Calculated properties

We ran r2SCAN meta-GGA on AlF$_6$KNaTl (F-43m, no. 216) and found that its formation energy is -3.23 eV per atom.